DFT results

Formula; Space group; System; Theory; Remark; Result
gaseous GeH2(OMe); -; name: dihydrido(methoxo)germanium; ωB97M-V without VV10//ωB97X-D3(BJ); -; molecular dipole moment 1.13 D
BaIrIn4; Pmma; r2SCAN structure, axes b < c < a; r²SCAN; -; "ballistic conductance per unit area across the (001) plane 0.196 ×10¹⁵ S/m²; ballistic conductance per unit area across the (100) plane 0.236 ×10¹⁵ S/m²; ballistic conductance per unit area across the (010) plane 0.310 ×10¹⁵ S/m²; ballistic conductance per unit area across the (110) plane 0.304 ×10¹⁵ S/m²; ballistic conductance per unit area across the (101) plane 0.230 ×10¹⁵ S/m²; ballistic conductance per unit area across the (011) plane 0.298 ×10¹⁵ S/m²"
clean TiN(100) slab; -; "surface Ti atom (bonded to 5 N, and to F of the adsorbate; 0.1 Å below the adsorbate-free surface's top heavy atom; one of 2 alike) beside intact adsorbed CF3COOH, coverage 0.86 per nm²"; RPBE ΔSCF on r2SCAN+rVV10 geometries; "its lab check passed, but had no case like this; its calibration, in a metal, may not carry over; at best metastable, as a reacted form is lower"; Ti 2p3/2 XPS peak position on a Fermi-referenced binding-energy scale calibrated with one measured line 454.73 eV
RhCl(CO) adsorbed on Al/Rh-terminated RhAl(110); -; -; RPBE//rev-vdW-DF2; the same calculation in rev-vdW-DF2 missed its lab check; formation energy relative to Rh(s), CH₄(g), H₂O(g), HCl(g) and H₂(g) 0.76 eV
InGaZnO₄ in the amorphous state; -; "In atom (neighbours O at 2.11, 2.11, 2.18, 2.24, 2.25 and 2.32 Å; nearest metal Zn at 2.93 Å; 4.83 Å from the defect) at an O vacancy (charge +1; the missing O was bonded to 1 Ga and 2 Zn; nearest metals Ga at 1.7 Å, Zn at 2.1 Å, Zn at 2.4 Å, Ga at 3.2 Å and Ga at 3.4 Å)"; r²SCAN; "a learned potential made the glass; it may ionize in a larger cell; this form is never the stable one in HSE06"; "atomic s spin population ρ_s in the PAW sphere 0.009 electrons; p-projected spin density integrated over the atomic PAW sphere 0.004 electrons; atomic d spin population ρ_d within the PAW radius 0.001 electrons"
atomic H adsorbed on Rh(111) precovered with 1.3 acac per nm²; -; 1.57 nm² cell, acac: acetylacetonate; r2SCAN+rVV10//rev-vdW-DF2; "the same calculation in rev-vdW-DF2 missed its lab check on clean surfaces; the slab's lower magnetic state isn't used"; ΔE_form, H₂(g) reference -0.62 eV
alpha-quartz SiO2; P3221; B on Si's site next to interstitial H, charge +1, spin 1/2, about C1 symmetry, nucleus: Si with 4 O at 1.59 to 1.71 Å, 1.71 Å from the atom with the most spin; PBEsol on HSE06 geometries; HSE06, which gave the structure, may spread the hole too far; atomic spin population (Voronoi partitioning) -0.005 electrons
pristine Ru(0001); -; "reaction RuCpEt(CO)2 → C9H9O2Ru* + H* (by C-H scission; RuCpEt(CO)2 = dicarbonyl(cyclopentadienyl)(ethyl)ruthenium) at a full inhibitor layer of bis(dimethylamino)dimethylsilane (bound by SiMe2(NMe2)2 → SiC6H17N2* + ½ H2; 1.9 per nm²), 1.57 nm² cell"; r2SCAN+rVV10; "not checked against measurements; the inhibitors move aside, over an unknown barrier"; reaction energy to the adsorbed products, relative to the separated reactants -0.46 eV
m-hafnium(IV) oxide; -; Ruᵢ, charge +1, spin 1/2, about Ci symmetry, nucleus: O with 4 Hf at 2.15 to 2.28 Å, 2.67 Å from the atom with the most spin, mean of 2 alike; DD-PBE0 on HSE06 geometries; -; "¹⁷O hyperfine coupling (A_xx + A_yy + A_zz)/3 -43.5 MHz; oxygen-17 anisotropic hyperfine constant b, defined by A∥ = a + 2b -8.07 MHz; atomic spin population (Voronoi partitioning) 0.060 electrons"
β-trisilicon tetranitride; P6₃/m; Ptᵢ, net spin 0 μB at charge 0 and 1 μB at charge -1; HISS; "one charge is never the lowest (negative U); such barriers missed their lab check, and real ones can be far lower"; "classical electron capture barrier at charge 0 from the configuration coordinate diagram 0.07 eV; Marcus activation energy for electron capture by the defect in charge state 0 0.07 eV"
baddeleyite (zirconium(IV) oxide); -; Hg(Zr), net spin 0 μB at charge +2 and 1 μB at charge +1; HSE06; such values missed their lab check; PL band width W(0 K) for electron capture by the +2 state 0.54 eV
Hf(NMe2)4 adsorbed on Mo(110), with half a layer of O in threefold hollows (2×1); -; coverage 0.89 per nm², intact; RPA@PBEsol//r2SCAN+rVV10; "not checked against measurements; partly dissociated, with a bond stretched by over 18%; at best metastable, as a reacted form is lower in r2SCAN+rVV10"; adsorption energy E_ads (negative = exothermic) -3.15 eV
otherwise H-passivated 4H-SiC(0001) surface with bilayer-high steps; -; reaction F* + H* → HF(g) (recombinative desorption) at two neighbouring atoms of a step's edge (C-F and C-H), 2.62 nm² cell; rev-vdW-DF2//r2SCAN+rVV10; "not checked against measurements; its electronic state is in doubt; other bonds change too; the surface rearranged as it relaxed"; "ΔE(ads. products), pre-desorption reaction energy 2.50 eV; desorption energy of the volatile product 0.24 eV"
clean AlAs(110) slab; -; reaction InCl(g) → InCl* (adsorption of a growth species), 1.36 nm² cell; r2SCAN+rVV10; -; "shortest bond from the adsorbed In to the surface's As 2.83 Å; shortest bond from the adsorbed In to the surface's Al 2.95 Å; shortest bond from the adsorbed Cl to the surface's Al 2.24 Å"
slab of Si(111) in which every first-layer atom is bonded to one CH₃; -; etch step (*Si)3Si(CH3) + HF(g) → (*Si)3SiF + CH4(g) (HF replacing CH3), 1.15 nm² cell; r2SCAN+rVV10; -; "Δμ_⊥ per cell (initial surface → TS, outward positive) -0.03 e Å; Hirshfeld partial charge on the reacting silicon in the transition state 0.17 e; Hirshfeld partial charge on the reacting carbon in the transition state -0.15 e; Hirshfeld partial charge on the reacting fluorine in the transition state -0.22 e; Hirshfeld partial charge on the reacting hydrogen in the transition state 0.04 e; outward surface dipole change per cell from before to after the step, with any gas-phase product removed -0.13 e Å"
one Sb atom on substrate-free monolayer 1H-MoS₂ with a Mo-centred vacancy complex that includes all six S neighbours, three from each face; -; -; rev-vdW-DF2 on r2SCAN+rVV10 geometries; "the same calculation in r2SCAN+rVV10 missed its lab check; the empty opening is metastable"; "E_ads at the most favorable site, referenced to the isolated atom, positive for binding 7.15 eV; ΔE_min (ref. adatom on pristine sheet) -6.65 eV"
2nd intermediate of Ta-O scission in Ta₂O₅ wet etching (etchant H₃PO₄, water solvent, cluster model TaO(OH)₂-OTaO(OH)₂); -; "3 further explicit waters, etchant at 1 mol/L, a path on which the metal first binds the new group; at this point: with the bond whole and a new group other than water on the metal"; B3LYP-D4/C-PCM; -; length of the Ta–O bond to the leaving group 2.145 Å